Relaxed structures from a DFT study of interstitial V at the 30° Shockley partial in Si (Fd-3m)

They can include metastable forms and reference structures, such as a clean host or a free molecule. Learned potentials proposed many of the starting structures, and made any amorphous part.

The defect in the dipole's cell (Si576V, charge +1, net moment 2 μB), relaxed in r2SCAN:
577
Lattice="20.5541 -18.8822 0.9265 19.5229 18.8822 -0.7957 0 0 15.3992" pbc="T T T"
Si 11.993 9.03 -0.316
Si 27.564 9.826 -0.26
Si 25.374 6.678 -0.166
Si 25.358 9.026 -0.18
Si 14.234 9.806 -0.201
Si 14.264 12.172 -0.18
Si 16.547 3.531 -0.082
Si 23.211 3.533 -0.058
Si 16.498 5.886 -0.149
Si 23.166 5.885 -0.12
Si 18.722 6.667 -0.12
Si 18.706 9.023 -0.137
Si 20.929 9.807 -0.131
Si 20.941 12.163 -0.104
Si 16.506 12.948 -0.114
Si 23.159 12.951 -0.13
Si 23.197 15.307 -0.065
Si 21.007 2.74 -0.04
Si 16.569 15.306 -0.041
Si 18.811 16.105 -0.015
Si 12.379 -0.411 0.143
Si 18.909 -0.4 0.084
Si 14.549 0.389 0.07
Si 21.113 0.387 0.068
Si 12.422 -2.778 0.269
Si 25.749 -2.749 0.263
Si 28.088 -6.662 0.409
Si 10.288 -6.035 0.439
Si 10.284 -3.726 0.439
Si 30.323 -5.838 0.508
Si 30.331 -3.447 0.454
Si 8.048 -6.724 0.557
Si 5.879 -2.77 0.672
Si 32.601 -2.715 0.824
Si 5.957 -0.39 0.846
Si 3.795 0.412 0.937
Si 39.583 -0.412 1.074
Si 37.401 0.396 1.132
Si 4.066 2.766 1.163
Si 6.333 3.531 1.245
Si 32.827 -0.37 1.255
Si 6.377 5.896 1.321
Si 33.115 3.607 1.431
Si 33.135 5.947 1.483
Si 8.626 6.648 1.521
Si 28.682 6.749 1.639
Si 28.68 9.079 1.647
Si 10.875 9.84 1.581
Si 9.187 -0.624 1.718
Si 10.948 2.694 1.683
Si 30.903 2.89 1.671
Si 13.135 5.879 1.683
Si 15.359 9.025 1.736
Si 13.171 3.516 1.764
Si 26.528 3.557 1.81
Si 19.837 5.881 1.814
Si 26.493 5.909 1.75
Si 15.366 6.664 1.76
Si 22.053 6.667 1.806
Si 22.035 9.019 1.791
Si 17.591 9.806 1.785
Si 24.25 9.804 1.755
Si 17.613 12.164 1.812
Si 24.253 12.152 1.778
Si 19.841 12.951 1.83
Si 17.673 2.743 1.867
Si 24.334 2.749 1.867
Si 19.888 3.527 1.874
Si 19.896 15.307 1.9
Si 22.12 16.108 1.884
Si 15.593 -0.4 2.044
Si 22.248 -0.403 1.993
Si 28.826 -0.377 1.959
Si 11.246 0.368 2.039
Si 17.797 0.391 2.007
Si 24.443 0.395 1.967
Si 17.971 -16.116 2.098
Si 20.195 -15.317 2.08
Si 20.173 -3.538 2.118
Si 15.724 -2.753 2.132
Si 22.389 -2.754 2.125
Si 20.243 -12.961 2.153
Si 15.823 -12.156 2.207
Si 22.472 -12.177 2.17
Si 15.822 -9.807 2.233
Si 22.486 -9.818 2.2
Si 18.038 -9.026 2.195
Si 24.719 -9.04 2.247
Si 18.013 -6.673 2.183
Si 24.707 -6.679 2.227
Si 13.57 -5.903 2.246
Si 20.23 -5.891 2.174
Si 13.526 -3.551 2.195
Si 26.899 -3.528 2.226
Si 30.892 0.621 2.245
Si 26.938 -5.891 2.305
Si 9.171 -2.883 2.33
Si 29.122 -2.704 2.306
Si 29.201 -9.852 2.405
Si 11.386 -9.059 2.355
Si 11.375 -6.722 2.376
Si 31.452 -6.66 2.466
Si 6.941 -5.952 2.501
Si 6.962 -3.615 2.547
Si 33.703 -5.908 2.658
Si 33.751 -3.544 2.728
Si 7.257 0.366 2.699
Si 36.02 -2.776 2.813
Si 2.74 -0.407 2.859
Si 0.559 0.4 2.909
Si 36.302 -0.422 3.03
Si 34.136 0.382 3.101
Si 7.477 2.707 3.153
Si 34.2 2.762 3.305
Si 32.027 6.719 3.427
Si 9.747 3.433 3.539
Si 9.752 5.824 3.479
Si 11.993 9.029 3.534
Si 29.788 3.725 3.562
Si 29.785 6.034 3.556
Si 11.987 6.648 3.58
Si 14.233 9.807 3.648
Si 27.572 9.831 3.594
Si 14.314 2.736 3.732
Si 27.649 2.774 3.723
Si 16.492 5.882 3.703
Si 23.172 5.888 3.73
Si 18.718 6.665 3.732
Si 25.38 6.684 3.68
Si 18.706 9.022 3.714
Si 25.362 9.034 3.671
Si 20.929 9.808 3.719
Si 14.26 12.173 3.666
Si 20.947 12.165 3.745
Si 16.501 12.949 3.738
Si 23.168 12.954 3.719
Si 21.015 2.743 3.808
Si 16.539 3.525 3.771
Si 23.219 3.535 3.785
Si 16.559 15.307 3.81
Si 23.218 15.311 3.782
Si 18.797 16.104 3.836
Si 18.942 -0.397 3.926
Si 25.518 -0.399 3.922
Si 21.141 0.39 3.91
Si 27.69 0.406 3.851
Si 21.282 -16.114 3.996
Si 16.885 -15.314 4.044
Si 23.522 -15.319 4.023
Si 19.053 -2.75 4.032
Si 14.438 0.387 3.953
Si 16.919 -12.958 4.113
Si 23.578 -12.96 4.098
Si 19.138 -12.171 4.086
Si 19.145 -9.815 4.117
Si 21.369 -9.033 4.121
Si 21.348 -6.677 4.107
Si 16.902 -5.892 4.109
Si 23.574 -5.899 4.136
Si 16.846 -3.54 4.056
Si 23.521 -3.543 4.071
Si 12.416 -2.773 4.126
Si 25.74 -2.746 4.112
Si 12.225 -0.428 4.05
Si 25.819 -12.186 4.163
Si 12.509 -9.832 4.248
Si 25.844 -9.819 4.186
Si 14.713 -9.027 4.167
Si 14.692 -6.679 4.159
Si 28.084 -9.04 4.302
Si 28.092 -6.66 4.255
Si 10.244 -5.911 4.297
Si 10.225 -3.551 4.303
Si 30.346 -3.453 4.289
Si 8.041 -6.71 4.413
Si 30.331 -5.841 4.351
Si 5.921 -2.792 4.517
Si 32.634 -2.742 4.648
Si 6.139 -0.43 4.641
Si 3.933 0.392 4.749
Si 30.94 0.615 4.716
Si 39.524 -0.411 4.943
Si 32.995 -0.41 4.988
Si 37.341 0.396 4.996
Si 4.085 2.757 5.004
Si 6.347 3.521 5.079
Si 6.385 5.889 5.162
Si 33.133 3.613 5.253
Si 33.141 5.951 5.324
Si 30.932 2.867 5.385
Si 8.631 6.646 5.366
Si 10.875 9.841 5.431
Si 10.92 2.681 5.548
Si 13.125 5.87 5.537
Si 28.684 6.742 5.506
Si 28.683 9.074 5.507
Si 13.155 3.502 5.62
Si 26.528 3.555 5.639
Si 26.492 5.908 5.597
Si 15.359 6.659 5.611
Si 15.356 9.022 5.585
Si 22.034 9.019 5.641
Si 17.589 9.804 5.635
Si 24.247 9.806 5.604
Si 24.248 12.152 5.633
Si 28.988 -0.353 5.695
Si 17.678 2.745 5.714
Si 24.333 2.748 5.715
Si 19.892 3.529 5.721
Si 19.84 5.883 5.663
Si 22.055 6.667 5.653
Si 17.613 12.163 5.66
Si 19.842 12.952 5.678
Si 19.899 15.309 5.744
Si 22.126 16.109 5.725
Si 17.822 0.393 5.832
Si 24.427 0.395 5.834
Si 20.187 -15.316 5.935
Si 15.627 -0.401 5.852
Si 22.235 -0.403 5.859
Si 17.961 -16.117 5.952
Si 20.238 -12.959 6.004
Si 22.467 -12.172 6.022
Si 22.487 -9.813 6.05
Si 18.039 -9.025 6.047
Si 18.012 -6.673 6.037
Si 20.229 -5.892 6.026
Si 13.533 -3.555 6.044
Si 20.171 -3.538 5.969
Si 15.729 -2.754 5.974
Si 22.387 -2.755 5.975
Si 11.09 0.349 5.99
Si 15.828 -12.154 6.051
Si 15.823 -9.806 6.082
Si 24.721 -9.034 6.098
Si 24.715 -6.67 6.074
Si 13.576 -5.907 6.088
Si 26.949 -5.879 6.149
Si 26.918 -3.511 6.066
Si 29.154 -2.686 6.135
Si 11.387 -9.065 6.177
Si 11.379 -6.729 6.175
Si 29.202 -9.853 6.253
Si 31.448 -6.658 6.316
Si 9.145 -2.872 6.31
Si 6.935 -5.956 6.364
Si 6.944 -3.619 6.431
Si 33.7 -5.916 6.51
Si 33.75 -3.554 6.578
Si 36.01 -2.775 6.668
Si 2.781 -0.404 6.659
Si 0.588 0.399 6.723
Si 7.096 0.395 6.654
Si 36.222 -0.413 6.899
Si 34.04 0.418 6.945
Si 9.144 -0.621 6.966
Si 7.449 2.726 7.024
Si 34.168 2.777 7.156
Si 9.745 5.831 7.334
Si 32.028 6.719 7.269
Si 9.732 3.443 7.396
Si 29.824 3.582 7.369
Si 29.822 5.931 7.378
Si 11.982 6.651 7.432
Si 11.992 9.031 7.384
Si 27.567 9.822 7.445
Si 25.374 6.685 7.522
Si 25.358 9.031 7.518
Si 14.233 9.806 7.498
Si 14.263 12.173 7.517
Si 27.825 0.425 7.621
Si 14.327 2.737 7.578
Si 27.648 2.773 7.552
Si 16.546 3.532 7.619
Si 23.217 3.534 7.631
Si 16.496 5.888 7.552
Si 23.168 5.887 7.58
Si 18.721 6.668 7.581
Si 18.705 9.024 7.565
Si 20.928 9.808 7.57
Si 20.939 12.164 7.597
Si 16.503 12.95 7.586
Si 23.158 12.952 7.572
Si 23.195 15.308 7.636
Si 25.622 -0.397 7.724
Si 21.011 2.741 7.658
Si 16.565 15.31 7.657
Si 18.806 16.106 7.683
Si 21.289 -16.115 7.84
Si 12.378 -0.411 7.844
Si 18.912 -0.399 7.788
Si 14.548 0.389 7.772
Si 21.117 0.388 7.767
Si 16.868 -15.317 7.898
Si 23.53 -15.323 7.863
Si 23.581 -12.963 7.941
Si 19.134 -12.173 7.938
Si 16.839 -3.538 7.908
Si 23.529 -3.537 7.916
Si 19.047 -2.752 7.883
Si 16.913 -12.96 7.962
Si 25.824 -12.193 8.008
Si 19.145 -9.816 7.966
Si 25.845 -9.824 8.032
Si 14.708 -9.032 8.017
Si 21.37 -9.032 7.972
Si 14.682 -6.682 8.012
Si 21.354 -6.675 7.956
Si 16.893 -5.891 7.96
Si 23.58 -5.895 7.983
Si 12.422 -2.778 7.969
Si 25.755 -2.746 7.951
Si 12.495 -9.817 8.096
Si 28.09 -6.661 8.103
Si 10.289 -6.035 8.139
Si 10.284 -3.726 8.139
Si 30.331 -3.444 8.139
Si 28.084 -9.042 8.15
Si 30.326 -5.838 8.204
Si 8.05 -6.727 8.264
Si 5.878 -2.769 8.374
Si 32.621 -2.77 8.504
Si 5.955 -0.389 8.55
Si 3.792 0.411 8.641
Si 32.975 -0.443 8.845
Si 39.554 -0.408 8.771
Si 37.361 0.395 8.822
Si 4.065 2.766 8.864
Si 6.333 3.531 8.945
Si 6.377 5.896 9.021
Si 33.106 3.586 9.129
Si 33.131 5.931 9.169
Si 8.625 6.649 9.22
Si 30.891 2.837 9.296
Si 28.698 6.709 9.313
Si 28.692 9.054 9.345
Si 10.874 9.842 9.282
Si 9.187 -0.624 9.42
Si 10.948 2.695 9.383
Si 13.134 5.88 9.383
Si 26.492 5.919 9.437
Si 15.357 9.029 9.438
Si 13.171 3.517 9.465
Si 26.529 3.574 9.464
Si 19.838 5.881 9.514
Si 15.365 6.667 9.461
Si 22.054 6.667 9.504
Si 22.035 9.019 9.491
Si 17.589 9.808 9.486
Si 24.25 9.803 9.454
Si 17.609 12.167 9.513
Si 24.253 12.152 9.478
Si 19.838 12.953 9.531
Si 28.861 -0.391 9.589
Si 24.476 0.398 9.632
Si 31.023 0.521 9.572
Si 17.674 2.743 9.566
Si 24.34 2.753 9.558
Si 19.89 3.527 9.572
Si 19.891 15.31 9.601
Si 22.115 16.108 9.585
Si 15.593 -0.401 9.745
Si 22.269 -0.402 9.685
Si 11.246 0.369 9.74
Si 17.798 0.391 9.707
Si 17.963 -16.117 9.796
Si 20.19 -15.32 9.78
Si 20.175 -3.537 9.816
Si 15.724 -2.754 9.831
Si 22.394 -2.755 9.82
Si 20.239 -12.962 9.852
Si 15.821 -12.165 9.902
Si 22.47 -12.178 9.869
Si 15.819 -9.813 9.93
Si 22.486 -9.819 9.899
Si 18.036 -9.029 9.894
Si 24.719 -9.04 9.946
Si 18.013 -6.675 9.882
Si 24.709 -6.678 9.924
Si 13.571 -5.906 9.946
Si 20.231 -5.892 9.872
Si 13.526 -3.553 9.895
Si 26.905 -3.529 9.914
Si 26.943 -5.893 10.001
Si 9.17 -2.884 10.031
Si 29.134 -2.71 10.006
Si 29.2 -9.851 10.104
Si 11.389 -9.064 10.051
Si 11.375 -6.726 10.075
Si 31.45 -6.657 10.166
Si 6.941 -5.953 10.204
Si 6.962 -3.615 10.248
Si 33.703 -5.917 10.362
Si 33.757 -3.554 10.434
Si 7.258 0.367 10.399
Si 36.019 -2.774 10.516
Si 2.724 -0.406 10.559
Si 0.536 0.4 10.609
Si 36.268 -0.415 10.738
Si 34.086 0.39 10.803
Si 7.478 2.708 10.853
Si 34.184 2.761 11.008
Si 32.058 6.718 11.124
Si 9.747 3.434 11.239
Si 9.752 5.826 11.179
Si 11.992 9.031 11.235
Si 29.784 3.739 11.266
Si 29.813 6.052 11.262
Si 11.986 6.649 11.28
Si 27.577 9.815 11.289
V 29.769 1.358 11.358
Si 14.314 2.736 11.431
Si 27.577 2.818 11.413
Si 16.492 5.883 11.402
Si 23.174 5.886 11.427
Si 18.717 6.665 11.431
Si 25.383 6.68 11.377
Si 18.705 9.023 11.413
Si 25.364 9.029 11.369
Si 14.231 9.81 11.352
Si 20.928 9.809 11.418
Si 14.257 12.178 11.376
Si 20.946 12.166 11.444
Si 16.498 12.952 11.44
Si 23.167 12.953 11.418
Si 27.625 0.393 11.535
Si 21.018 2.742 11.505
Si 16.54 3.526 11.47
Si 23.224 3.533 11.481
Si 16.554 15.312 11.517
Si 23.217 15.311 11.481
Si 18.793 16.106 11.539
Si 18.95 -0.398 11.622
Si 25.474 -0.439 11.622
Si 21.153 0.39 11.603
Si 21.278 -16.114 11.696
Si 16.875 -15.319 11.746
Si 23.519 -15.32 11.722
Si 19.054 -2.751 11.73
Si 12.225 -0.429 11.749
Si 14.437 0.386 11.652
Si 16.912 -12.962 11.813
Si 23.576 -12.961 11.797
Si 19.134 -12.175 11.786
Si 19.142 -9.818 11.816
Si 21.367 -9.036 11.82
Si 21.347 -6.679 11.806
Si 16.902 -5.893 11.808
Si 23.574 -5.904 11.835
Si 16.846 -3.541 11.755
Si 23.516 -3.548 11.77
Si 12.415 -2.774 11.826
Si 25.747 -2.779 11.812
Si 25.818 -12.186 11.863
Si 12.51 -9.83 11.947
Si 25.843 -9.819 11.885
Si 14.717 -9.03 11.867
Si 14.692 -6.68 11.858
Si 28.084 -9.039 12.002
Si 28.092 -6.658 11.956
Si 10.245 -5.914 11.996
Si 10.225 -3.553 12.002
Si 30.344 -3.446 11.993
Si 8.045 -6.721 12.11
Si 30.33 -5.839 12.056
Si 5.92 -2.79 12.215
Si 6.136 -0.428 12.337
Si 32.633 -2.763 12.36
Si 3.929 0.393 12.444
Si 39.5 -0.408 12.648
Si 33.062 -0.455 12.742
Si 37.308 0.397 12.714
Si 4.085 2.757 12.703
Si 6.347 3.521 12.778
Si 6.385 5.889 12.862
Si 33.134 3.615 12.961
Si 33.142 5.953 13.038
Si 8.631 6.647 13.065
Si 10.875 9.843 13.132
Si 31.054 0.552 13.169
Si 10.921 2.681 13.247
Si 30.94 2.868 13.225
Si 13.125 5.869 13.235
Si 28.686 6.723 13.225
Si 28.686 9.063 13.205
Si 13.156 3.501 13.318
Si 26.487 5.905 13.301
Si 15.359 6.659 13.311
Si 15.356 9.021 13.286
Si 22.035 9.018 13.339
Si 17.589 9.804 13.334
Si 24.249 9.801 13.304
Si 24.249 12.149 13.331
Si 17.679 2.744 13.411
Si 24.322 2.749 13.421
Si 19.894 3.528 13.419
Si 26.516 3.552 13.372
Si 19.84 5.882 13.361
Si 22.056 6.666 13.352
Si 17.613 12.163 13.359
Si 19.842 12.952 13.376
Si 19.899 15.309 13.443
Si 22.126 16.109 13.424
Si 15.629 -0.401 13.549
Si 28.961 -0.343 13.529
Si 17.824 0.392 13.527
Si 20.183 -15.318 13.634
Si 22.236 -0.406 13.557
Si 24.43 0.398 13.554
Si 17.954 -16.116 13.655
Si 20.235 -12.961 13.704
Si 22.465 -12.173 13.721
Si 22.486 -9.814 13.75
Si 18.038 -9.026 13.747
Si 18.012 -6.674 13.736
Si 20.229 -5.893 13.725
Si 13.533 -3.556 13.743
Si 20.171 -3.539 13.669
Si 15.73 -2.755 13.673
Si 22.387 -2.758 13.677
Si 11.09 0.349 13.689
Si 15.83 -12.156 13.756
Si 15.822 -9.806 13.784
Si 24.72 -9.035 13.798
Si 24.712 -6.672 13.776
Si 13.575 -5.909 13.788
Si 26.916 -3.516 13.777
Si 29.154 -2.696 13.847
Si 11.388 -9.068 13.878
Si 11.378 -6.731 13.875
Si 26.949 -5.884 13.854
Si 29.202 -9.852 13.953
Si 31.448 -6.655 14.022
Si 9.144 -2.873 14.008
Si 6.935 -5.956 14.057
Si 6.944 -3.62 14.126
Si 33.697 -5.904 14.222
Si 33.741 -3.536 14.308
Si 7.096 0.396 14.35
Si 36.008 -2.769 14.379
Si 2.782 -0.403 14.353
Si 0.59 0.399 14.417
Si 36.22 -0.41 14.649
Si 9.144 -0.621 14.662
Si 34.027 0.401 14.744
Si 7.449 2.726 14.722
Si 34.169 2.773 14.867
Si 9.745 5.831 15.033
Si 32.026 6.724 14.983
Si 9.732 3.443 15.094
Si 29.807 3.615 15.145
Si 29.812 5.956 15.123
Si 11.983 6.65 15.131
Si 14.328 2.736 15.276
Si 27.637 2.777 15.286
Si 27.767 0.429 15.396
Si 21.29 -16.115 15.538
Si 25.582 -0.4 15.467
Si 16.867 -15.317 15.601
Si 23.53 -15.322 15.562
Si 23.581 -12.963 15.64
Si 19.135 -12.173 15.639
Si 16.838 -3.537 15.608
Si 23.525 -3.54 15.62
Si 19.046 -2.752 15.583
Si 16.913 -12.96 15.668
Si 25.824 -12.193 15.707
Si 19.145 -9.816 15.667
Si 25.844 -9.824 15.733
Si 14.708 -9.03 15.719
Si 21.369 -9.033 15.672
Si 14.682 -6.681 15.712
Si 21.351 -6.677 15.656
Si 16.893 -5.891 15.66
Si 23.577 -5.897 15.685
Si 12.494 -9.813 15.801
Si 28.083 -9.043 15.851
